Simulation summary

Task: estimate the r²SCAN result for tetragonal TiIr2Pd in P4/mmm.
Answer: electric field gradient V_zz at Ti -1.38 ×10²¹ V/m², asymmetry parameter of the electric field gradient at Ti 0.00, magnitude of C_Q(Ti) 8.23 MHz, maximum titanium nuclear quadrupole resonance (NQR) frequency 1.76 MHz, electric field gradient V_zz at Pd -1.46 ×10²¹ V/m² and asymmetry parameter of the electric field gradient at Pd 0.00

Task: estimate the r²SCAN result for PaAgSbN in P4/nmm.
Answer: electric field gradient V_zz at Ag 0.91 ×10²¹ V/m², asymmetry parameter of the electric field gradient at Ag 0.00, electric field gradient V_zz at Sb 12.2 ×10²¹ V/m², asymmetry parameter of the electric field gradient at Sb 0.00, magnitude of C_Q(Sb) 160 MHz and maximum antimony nuclear quadrupole resonance (NQR) frequency 48.0 MHz